When the breakup of surface-bound RhH(CO)₄ into adsorbed RhH(CO)₃ and CO fragments on the (111) face of rhodium already carrying 6.0 NH per square nanometer (simulation cell of 1.01 nm² in the surface plane) is calculated with harmonic transition-state theory on r²SCAN+rVV10//rev-vdW-DF2 (remark: the same calculation in rev-vdW-DF2 missed its lab check on clean surfaces' barriers; no saddle, as the path falls straight to the products; the slab's lower magnetic state isn't used; may be too fast, as any rise to the separated fragments isn't counted), the log10 of the reaction probability per collision from the gas (300 °C, if the layer doesn't block it) is 0.0.